| Crystal | Space group | Theory | Electron-phonon interaction constant λ |
|---|---|---|---|
| ThIn3 | Pm-3m | linear response in PBEsol | 0.30 |
| C15 Al2La | - | linear response in r²SCAN | 0.63 |
| AlIrCa2 | R3m, rhombohedral | linear response in PBEsol | 0.49 |
| ThSnPo | I4/mmm | linear response in PBEsol | 0.12 |
| RhLaGeSi | Cmcm, orthorhombic | linear response in PBEsol | 0.64 |
| AuLaSi | I4_1md, tetragonal | linear response in PBEsol | 0.70 |
| Be3Cu | I4/mmm, tetragonal | linear response in r²SCAN | 0.36 |
| OsRuSi2 | Fm-3m, cubic | linear response in PBEsol | 0.16 |
| rock-salt BiLa | - | linear response in PBEsol | 0.08 |
| Pd2CeLiP2 | P-3m1, trigonal | linear response in PBEsol | 0.49 |
| BiBa2Sb2 | Immm, orthorhombic | linear response in PBEsol | 1.31 |
| rhombohedral MoB2 | - | linear response in PBEsol | 0.37 |
| Ni3N | P6_322, hexagonal | linear response in PBEsol | 0.26 |
| MoAs | P-6m2 | linear response in PBEsol | 0.26 |
| PtYP | P-6m2, hexagonal | linear response in PBEsol | 0.46 |
| Cd3Pt | I4/mmm, tetragonal | linear response in PBEsol | 0.31 |